| formula | symmetry | method | result |
|---|---|---|---|
| tetragonal Ag2PO4 | I4/mmm, #139 | DFT-r2SCAN | volume 17.1 Å³/atom |
| orthorhombic IrRh5W2 | Amm2, #38 | DFT-r2SCAN | bulk modulus 324 GPa |
| cubic TiCu6GeS8 | F-43m, #216 | DFT-r2SCAN | interband ε2 (0.5 eV) 14; interband ε2 (0.75 eV) 14; interband ε2 (1 eV) 2.9; interband ε2 (1.25 eV) 1.9; interband ε2 (1.5 eV) 3.3; interband ε2 (2 eV) 5.9 |
| tetragonal PuBa2TlF8 | I-4m2, #119 | r2SCAN+U | field gradient Vzz (Tl) -3.14 ×10²¹ V/m²; field gradient's asymmetry (Tl) 0.01; field gradient Vzz (F) 2.59 ×10²¹ V/m²; field gradient's asymmetry (F) 0.23 |